Simulation summary

| Compound | Symmetry | System | Functional | Result |
|---|---|---|---|---|
| NaIn$_2$GaI$_4$ | P2/m, monoclinic | neutral vacancy on the iodine sublattice (next to 1 Ga, 3 In and 2 Na), 32-atom supercell | TASK | net spin magnetisation per cell 1 μ_B; maximum local spin moment 0.059 μ_B |
| Cr2AlC | R-3m | (11-20) surface, 8.4 Å film | DFT (PBEsol) | net magnetic moment μ 0.60 μB/atom |
| ScTiNi | Pnma | (001) surface, 11.0 Å film | hybrid DFT (HSE06) | calculated band gap E$_g$ 0.00 eV |
| Ti$_2$N$_2$O | Cmc2$_1$, orthorhombic | - | SevenNet-0 (machine-learned potential) | heat of formation -1.86 eV/atom |